First-principles data

compound  space group  case  theory  remark  result
C6H2F4O2  P21/c  pressurized to 1.5 GPa  r2SCANh  -  computed smallest direct gap 4.109 eV
YGaSe3  Pnma  -  DFT (PBEsol)  -  volume 22.3 Å³ per atom
Pb2RuTaO6  P4/mmm  pressurized to 10 GPa  DFT-LDA  doubtful: the smearing may have much effect on the result  magnetic moment 0.00 μB per atom
Zr2InN  P63/mmc  +0.5% uniaxial strain along [0001]  CHGNet 0.3.0 (machine-learned potential)  -  energy relative to the unstrained cell 0.093 meV/atom; uniaxial stress, positive in tension 0.322 GPa
NaCaP  F-43m  -  DFT (PBEsol)  -  formation energy -0.81 eV per atom
Ba2Al2O5  P4/mmm  on the lattice of Ba2Sc2O5  HSE06 hybrid DFT  -  computed band gap 2.25 eV
ZrMnRhGe  F-43m  lattice parameters set to TiMnRhGe values  BEEF-vdW  -  shear modulus (Hill average) 112.9 GPa; Young's modulus (Hill average) 299.3 GPa; elastic constant C11 436.9 GPa; elastic constant C12 210.2 GPa; elastic constant C44 112.6 GPa
K2Li4SbAs  Pmm2  +1.5% biaxial strain in the (001) plane  DD-r2SCANH  -  computed band gap 1.83 eV
BaMg2AgSi  I4mm  (001) biaxial strain, ε = +3%  r2SCAN meta-GGA  -  volume 25.9 Å³ per atom
Mg3Sn3Se2Te4  C2/m  -  DFT (PBEsol)  -  volume 27.1 Å³ per atom
AuBiO2  P63/mmc  -  DFT (PBEsol)  -  volume 18.2 Å³ per atom
YGeTaO6  P-31c  -  SevenNet-l3i5 (machine-learned potential)  -  formation energy -2.67 eV per atom
Sc5PSe4  I4/m  pressurized to 4 GPa  SevenNet-l3i5 (machine-learned potential)  -  volume 19.4 Å³ per atom
In4Al2NAs5  P3m1  (0001) biaxial strain, ε = -1%  r2SCAN meta-GGA  -  volume 23.9 Å³ per atom
Mn2CuIn3  P4/mmm  -  MACE-MPA-0 (machine-learned potential)  -  lowest optical phonon at the zone centre (negative if imaginary) 52.57 cm⁻¹
SrPb5Se6  C2/m  -  HSE06 hybrid DFT  -  density 7.451 g/cm³; mean distance to the nearest neighbour 3.090 Å; lattice constant a 7.580 Å; lattice constant b 13.14 Å; lattice constant c 7.583 Å; β of the conventional cell 109.5 °
Mg4CoCu3  P4/mmm  -  DFT (PBEsol)  -  elastic constant C13 66.33 GPa; elastic constant C33 108.2 GPa; elastic constant C44 71.87 GPa; largest spin moment on one atom 0.948 μB; Poisson's ratio (Hill average) 0.279; longitudinal speed of sound in a polycrystal 5.256 km/s
C6H6In2F2S4  P-1  pressurized to 1 GPa  r2SCAN+D3(BJ)-ATM+SOC  -  electron effective mass 0.67 electron masses
AgZn2GaO4  I-42m  at 8 GPa  HSE06 hybrid DFT  -  computed band gap 1.67 eV
CoNi2Ge  P4/mmm  -  r2SCAN meta-GGA  -  magnetic moment 0.31 μB per atom
SrNiSn2Ge  I4mm  -  HSE06 hybrid DFT  without LO-TO splitting  highest zone-center phonon 235 cm⁻¹
LiLu2NbO6  P21/c  (010) biaxial strain, ε = +1.6%  r2SCAN meta-GGA  -  volume 11.8 Å³ per atom
Fe3Pt2PdNi6  Pmm2  -  DFT (PBEsol)  -  longest distance from Pt to its first shell of neighbours 2.672 Å
ZrTiPt2Si2  P-4m2  -  r2SCAN meta-GGA  -  volume 17.9 Å³ per atom
Sc2ZrTiCo4  P4/mmm  +1.2% biaxial strain in the (100) plane  BEEF-vdW  -  magnetic moment 0.27 μB per atom
WInO4  P-3m1  -  DFT (PBEsol)  -  volume 18.2 Å³ per atom
La4PSe3  I4/mmm  (001) biaxial strain, ε = +2.25%  DFT (PBEsol)  -  volume 28.2 Å³ per atom
Co2PtPd  P4/mmm  -  EAM (force field)  -  lowest optical phonon at the zone centre (negative if imaginary) 57.67 cm⁻¹
WCu  Pmma  -  HSE06 hybrid DFT  -  density of states within about 0.2 eV of the Fermi level 0.455 states/eV per atom; mean Fermi velocity 5.641 10⁵ m/s
In5Zn  Pmma  -  HSE06 hybrid DFT  without LO-TO splitting  highest zone-center phonon 155 cm⁻¹
CrWCo10  Cm  -  r2SCAN meta-GGA  doubtful: it includes the strain energy of another functional's geometry  formation energy 0.16 eV per atom
FeMnS3  P21/m  -  r2SCAN meta-GGA  doubtful: it includes the strain energy of another functional's geometry  formation energy -0.55 eV per atom